First-principles data

SrSnSe₃ (P6₃/mmc), on the lattice of SrSnS3 by HSE03 => theoretical band-gap energy 0.00 eV